Simulation summary

At the PBE level, the (0001) surface of alpha-quartz SiO2 (P3121) (5.5 Å film) shows an E_vac − E_VBM of 8.52 eV. Measurements on SiO2 (amorphous) find an ionisation energy of 9.4 eV.

According to PBEsol, the (010) face of W₃Ti (Cmmm) (thickness t = 4.5 Å) has a mean nearest-neighbor separation of 2.572 Å, a film thickness measured between the outermost atomic centers of 2.275 Å and a shortest interatomic distance of 2.526 Å.

According to PW91, a thin (100)-oriented layer of TiSi (thickness ≈ 7 Å) has a workfunction of 3.64 eV.

At the PBEsol level, the (010) face of AlGaP₂ (Pmc2₁) (thickness t = 6.7 Å) shows an E_vac − E_CBM of 3.85 eV.